AM05 run on fcc Cu finished: density of states within about 0.2 eV of the Fermi energy = 0.292 states/eV per atom, Fermi velocity averaged over the Fermi surface = 10.96 10⁵ m/s
PBE+D3(BJ) run on ordered Sc2Se1.5Te1.5 in Cm finished: V/N = 23.5 A^3/atom
GGA-PBEsol run on PtCoPd intermetallic in Imm2, on the lattice of FeCoPd finished: average nearest-neighbor distance = 2.528 Å, avg. NN distance at the Pt site (12 neighbors) = 2.600 Å
PBE+U run on BaNiGeO4 in P212121 finished: V/N = 15.5 A^3/atom